Computed values

- amorphous HfO2 film surface with an areal OH density of 6.7/nm², reaction O-H* + HfCp2Me2 → O-Hf(C5H5)Me2* + CpH (HfCp2Me2 = bis(cyclopentadienyl)dimethylhafnium) at a full inhibitor layer of aniline (bound by aniline + OH* → C6H6N* + H2O; 4.2 per nm²), supercell area 1.19 nm², p_gas = 10 Pa: transition-state theory on rev-vdW-DF2//r2SCAN+rVV10 (remark: not checked against measurements; from a constrained structure, not a true saddle; one patch of a glass that a learned potential made; with estimated vibrations) log10 of the rate constant of the reaction from the adsorbed state in s⁻¹ (250 °C) -47.3
- C (Fd-3m), C PKA, individual trajectory, 184-atom cell, T = 0 K, struck atom bound to 4 C atoms and given 35.7 eV of kinetic energy, directed about 3° from [111] and 3° from the direction of a bonding partner, C atom 1.5 Å forward along the recoil axis at a lateral offset of 0.1 Å: r2SCAN molecular dynamics kinetic energy of the struck atom (at 2.45 fs) 22.34 eV, kinetic energy of the struck atom (at 3.79 fs) 5.05 eV, kinetic energy of the struck atom (at 5.23 fs) 0.22 eV, kinetic energy of the struck atom (at 7.05 fs) 1.43 eV, kinetic energy of the struck atom (at 11.37 fs) 4.50 eV, kinetic energy of the struck atom (at 16.95 fs) 5.45 eV
- amorphous Al2O3 film surface with an areal OH density of 7.2/nm², MoF6 adsorbed on a full inhibitor layer of butylphosphonic acid (bound by BuPO3H2 + OH* → PC4H10O3* + H2O; 5.4 per nm²), less one molecule per cell,, supercell area 1.11 nm², p_gas = 10 Pa: transition-state theory on HSE06-D3(BJ)//r2SCAN+rVV10 (remark: not checked against measurements; one patch of a glass that a learned potential made; the reference layer relaxed to a lower form; the slab has a lower form; with estimated vibrations) log10 of the equilibrium fractional coverage by the intact molecule, ignoring reactions (400 °C) -5.5
- transfer of CH3CH(CH2)CH3 from adsorbed Al(CH3CH(CH2)CH3)Cl to the Al-terminated Al3Ti(110) surface leaving adsorbed AlCl: r2SCAN+rVV10//rev-vdW-DF2 (remark: the same calculation in rev-vdW-DF2 missed its lab check; the top lies below the separated reactants or products) activation barrier from the adsorbed reactant 0.39 eV